Calculated properties

We ran DFT-PBEsol on the band of the Si-H stretch of SiH bonded to three Si (3 modes per cell) at the reacting site before the step Si-H* + SiMe3(NMe2) → Si-SiMe3* + HNMe2 on H-passivated Si(110) surface with one H bonded to each top-layer Si (slab model with a cell area of 1.3 nm²) and found that its harmonic freq. (intensity-weighted avg.) is 2083 cm-1.